First-principles data

r2SCAN meta-GGA run on InGaZnO4 (amorphous), O atom (bonded to 2 In, 1 Ga and 1 Zn; 3.59 Å from the defect) at interstitial H (charge -1; as H on metal; nearest metals In at 1.8 Å, In at 1.9 Å, Ga at 3.1 Å, Ga at 3.2 Å and Zn at 3.4 Å) (remark: not checked against measurements; a learned potential made the glass; usually not the lowest form at this charge; includes a lasting rearrangement of the glass; without the cell's charged background, about 0.2 eV higher per unit of positive charge; with the core hole its sign may differ) finished: O 1s binding energy shift in the initial-state approximation, relative to the O mean in the pristine film = 0.20 eV, defect-induced initial-state shift in the O 1s binding energy of the same atom = -0.28 eV